First-principles data

1. Ir3Fe (#139), (112) surface plane: r2SCAN surface energy per unit area 2.38 J/m²
2. double perovskite OsCrSr2O6 (#148), (02-21) surface plane: r2SCAN+U (remark: may be polar) surface energy per unit area 1.52 J/m²
3. Cu4MgLa (#216), (110) surface plane: r2SCAN surface energy per unit area 1.23 J/m²
4. WMn2Si (#225), (111) surface plane, no spin: r2SCAN surface energy per unit area 3.63 J/m²